Calculated properties

Crystal	Case	Functional	Conduction-band effective mass [mₑ]
tetragonal pentaerythritol (C₅H₁₂O₄)	P = 2 GPa	rVV10	0.82